When interstitial hydrogen (H_i) in melt-quenched amorphous O-In-Ga-Zn (14.3 at.% In, 14.3 at.% Ga and 14.3 at.% Zn, balance O) (site-to-site average) is calculated with HSE06 (remark: this method missed its lab check; a learned potential made the glass), the vertical transition level (-1 → 0) relative to the valence band maximum is 0.54 eV and the vertical transition level (-1 → 0), depth below the conduction band minimum is 2.13 eV.